Simulation summary

r2SCAN predicts that neutral Mg_Zn (site 1 of 2) in orthorhombic ordered Mg0.25Zn0.75O (space group Amm2, #38) (32-atom cell, from the pure elements) has a defect formation energy of -2.50 eV.
PET-MAD-S 1.6 (machine-learned potential) gives a neutral Sn vacancy in Sn2Si5Ge7 (space group Imm2) (28-atom cell, from the pure elements) a defect formation energy of 2.53 eV.
PET-MAD-S 1.6 (machine-learned potential) predicts that neutral Vac_Al in trigonal InAlNSb (space group P3m1, #156) (36-atom cell, from the pure elements) has a defect formation energy of 1.88 eV.
SevenNet-0 (machine-learned potential) gives neutral Se_Ga in a sheet of gallium selenide (64-atom cell, Ga-rich) a defect formation energy of 3.05 eV.
PET-OMAD-S (machine-learned potential) gives neutral H_i in monoclinic ordered Ta0.5Nb0.5P (space group Cm, #8) (36-atom cell, from the pure elements) a defect formation energy of -0.08 eV.
PBE gives neutral In_Mg in rhombohedral MgInAlO4 (space group R3m, #160) (28-atom cell, from the pure elements) (remark: doubtful: it includes the strain energy of another functional's geometry) a defect formation energy of 4.61 eV.
PET-OMat-S (machine-learned potential) gives neutral Ta_Nb in rhombohedral Ag2TaNbO6 (space group R-3, #148) (40-atom cell, from the pure elements) a defect formation energy of -1.20 eV.
PET-MAD-S 1.6 (machine-learned potential) gives neutral Vac_Sb (site 3 of 4) in triclinic InGa5As2Sb4 (space group P1, #1) (24-atom cell, from the pure elements) a defect formation energy of 2.48 eV.
PBE+D3(BJ) gives a neutral Sb-on-I antisite in SbSI (space group Pnma) (24-atom cell, from the pure elements) a defect formation energy of 2.58 eV.
PBEsol+D3(BJ) gives neutral Vac_Ge in tetragonal Cd2SiGeAs4 (space group I-4, #82) (32-atom cell, from the pure elements) (remark: doubtful: it includes the strain energy of another functional's geometry) a defect formation energy of 3.17 eV.
PBE+D3(BJ) predicts that neutral F_i in orthorhombic beryllium bromide (space group Ibam, #72) (30-atom cell, Be-rich) has a defect formation energy of -1.04 eV.
MACE-MPA-0 (machine-learned potential) gives neutral Ni_Co in tetragonal CoNi3 (space group I4/mmm, #139) (32-atom cell, Ni-rich) a defect formation energy of -0.02 eV.